Computed values

r2SCAN predicts that the Mg_Cu + H_i defect complex in cubic copper (Cu) [Fm-3m, cubic] (supercell of 108 sites, pair distance 4.01 Å, 1 shared host neighbour, H with 6 neighbouring Cu) has a V_rel(pair) − ΣV_rel(isolated defects) of 0.3 Å3, a greatest distance moved by a host atom of 0.06 Å, a partial charge on magnesium from Bader analysis of 1.53 e, a shortest magnesium-copper distance of 2.56 Å, a displacement of Mg from the ideal lattice site of 0.01 Å and a partial charge on hydrogen from Bader analysis of -0.28 e.